Calculated properties

We ran PBEsol+DMFT on neutral In(Ba) in CrInBaF₆ [P3m1] (54-atom cell) and found that its largest long-lived d-shell local moment in the paramagnetic state is 2.934 μ_B and its largest unscreened (instantaneous) d-shell local moment is 3.020 μ_B.